DFT results

At the r2SCAN ΔSCF on r2SCAN+rVV10 geometries level, a C atom (in C12H29N3Ta; bonded to 2 H, N and C; 2.4 Å above the adsorbate-free surface's top heavy atom; one of 3 alike) of the adsorbed product of the step O-H* + Ta(NtBu)(NEt2)3 → O-Ta(NtBu)(NEt2)2* + HNEt2 on hexagonal La$_2$O$_3$(0001) hydroxylated to 10.0 OH groups/nm² (surface coverage 0.83 nm⁻²) (remark: not checked against measurements; one of several forms of this termination; the surface is metastable, as it has a lower form; the product may have lower forms) shows an initial-state part of the C 1s shift (relative to C bonded to 2 H, N and C in gaseous Ta(NtBu)(NEt2)3, a mean over 6 such atoms) of -0.49 eV.